First-principles data

compound & symmetry & system & functional & remark & result & experiment \\
\hline
Co3Ni5B8 & Cm & - & PBEsol+DMFT & - & calculated energy gap 0.00 eV & - \\
Ti3MoN4 & R-3m & biaxially strained by +3% in the (0001) plane, cell otherwise fixed & PBEsol & - & average DOS within approximately ±0.2 eV of the Fermi level 0.506 states/eV per atom; energy difference ΔE with respect to the unstrained lattice 34.36 meV/atom; average in-plane stress (tensile positive) 18.52 GPa & - \\
C14H12Cl6Si2 & P-1 & +0.5% biaxial strain in the (001) plane & HSE06+D3 & - & longest C bond length in the first coordination shell 1.512 Å & - \\
TiVGe2 & Pmm2 & -3% biaxial strain in the (100) plane & r2SCAN & - & volume per atom 15.1 Å3/atom & - \\
VWS3Se & R3m & - & rMS-RPBEl & - & net magnetization 0.16 μB/atom & - \\
Cs2YScS4 & P-3m1 & - & r2SCAN & - & bulk modulus B 48 GPa & - \\
Cd2Zr3O8 & C2/m & +1.5% (010) biaxial strain & HSE06 & - & calculated lowest direct band-gap energy E_dir 4.786 eV; energy difference ΔE with respect to the unstrained lattice 4.126 meV/atom; average in-plane stress (tensile positive) 3.307 GPa & - \\
ordered Ga0.75Al0.25Sb0.25As0.75 & P3m1 & - & WC & doubtful: it includes the strain energy of another functional's geometry & enthalpy of formation -0.27 eV atom⁻¹ & - \\
La2Cr2C3 & C2/m & - & PBEsol & - & average DOS within approximately ±0.2 eV of the Fermi level 0.642 states/eV per atom & - \\
Fe3Co3Pd2 & Fmmm & - & PBEsol & without LO-TO splitting & ω_max(Γ) 303 cm^-1 & - \\
Mg6Rh2Pt & P-3m1 & biaxially strained by +2% in the (0001) plane, cell otherwise fixed & PBEsol & - & average DOS within approximately ±0.2 eV of the Fermi level 0.315 states/eV per atom; energy difference ΔE with respect to the unstrained lattice 8.643 meV/atom; average in-plane stress (tensile positive) 4.086 GPa & - \\
La2AgAuO4 & P-1 & +2% uniaxial strain along [010] & SCAN & doubtful & direction-averaged hole mass mh (harmonic mean) 0.857 m_0 & - \\
HfZrTaO6 & I4mm & - & r2SCAN+rVV10 & - & calculated energy gap 0.00 eV & - \\
Fe3Co4Sn & P4/mmm & - & PBEsol & - & enthalpy of formation -0.01 eV atom⁻¹ & - \\
LiPbCoH6 & P3m1 & - & MACE-MPA-0 (machine-learned potential) & - & volume per atom 9.9 Å3/atom & - \\
Zr2MoGe2Si4 & C222 & - & PBEsol & - & volume per atom 15.6 Å3/atom & - \\
BaGd2Se3 & C2/m & +1.6% (100) biaxial strain & PBEsol & - & net magnetization 0.00 μB/atom & - \\
AlSn & P-6m2 & - & MS-PBEl & - & average DOS within approximately ±0.2 eV of the Fermi level 0.525 states/eV per atom & - \\
rhombohedral Bi & R-3m & +0.75% shear strain between [1-100] and [11-20] & r2SCAN & - & energy difference ΔE with respect to the unstrained lattice 0.113 meV/atom; shear stress component 0.144 GPa & - \\
pyrite-type SnO2 & - & shear strain of +3.38% between the [110] and [001] directions & HSE12s & - & calculated lowest direct band-gap energy E_dir 3.072 eV & unstrained SnO2 (tetragonal, P42/mnm): band gap 3.6 eV \\
LuNiSb & F-43m & on the lattice of ScNiSb & WC & - & net magnetization 0.00 μB/atom & - \\
β-InSe & - & +1% (0001) biaxial strain & r2SCAN+D3(BJ) & - & energy difference ΔE with respect to the unstrained lattice 1.473 meV/atom; average in-plane stress (tensile positive) 0.815 GPa & - \\
AsS & P-3m1 & - & PBEsol+D3(BJ) & doubtful: the gap is so narrow that the bands may be crossed or inverted & calculated lowest direct band-gap energy E_dir 0.086 eV & - \\
ZrIrAs & P4/nmm & - & r2SCAN+SOC & - & average DOS within approximately ±0.4 eV of the Fermi level 0.533 states/eV per atom & - \\
MgCdCl2 & C2/m & - & vdW-DF-C09 & - & volume per atom 23.3 Å3/atom & - \\
Y2PdAg & Fm-3m & - & WC & - & average DOS within approximately ±0.2 eV of the Fermi level 0.726 states/eV per atom; average electron speed at the Fermi level 5.131 10⁵ m/s; VRH shear modulus G 30.92 GPa; Hill-averaged Young's modulus 83.22 GPa; C11 126.3 GPa; C12 71.73 GPa & - \\
La2Pt2Pd4B & I4/mmm & -2% (001) biaxial strain & OFR2 & - & average DOS within approximately ±0.2 eV of the Fermi level 0.384 states/eV per atom & - \\
ordered SnCd2Se1.5Te1.5 & Cm & - & PBEsol & - & volume per atom 31.4 Å3/atom & - \\
TaNb6 & I4/mmm & - & MACE-MPA-0 (machine-learned potential) & - & enthalpy of formation 0.00 eV atom⁻¹ & - \\
C12H16Cl2CuN4O2 & P-1 & - & PBEsol & - & net magnetization 0.03 μB/atom & - \\
B3 MgSe & - & shear strain of +3.38% between the [001] and [110] directions & PBEsol & - & direction-averaged hole mass mh (harmonic mean) 0.507 m_0; energy difference ΔE with respect to the unstrained lattice 2.099 meV/atom; shear stress component 0.759 GPa & - \\
MgPd3Cu2 & P-3m1 & +3% (10-10) biaxial strain & rSCAN & doubtful: the k-mesh, or the interpolation on it, may be too coarse & average DOS within approximately ±0.2 eV of the Fermi level 0.211 states/eV per atom & - \\